Simulation summary

r²SCAN gives the P-S pair (P on Cu's site and S on Cu's site) in Cu [Fm-3m] (108-site supercell) (remark: not checked against measurements; the two sharing one site, which wasn't tried, may be lower; only an order of magnitude, with no vibrational entropy) a log₁₀ K_pair at 100 °C (dilute-limit equilibrium ratio of pair concentration to the product of isolated-solute concentrations, all per host atom) of 3.0 and a log₁₀ K_pair at 400 °C (dilute-limit equilibrium ratio of pair concentration to the product of isolated-solute concentrations, all per host atom) of 2.2.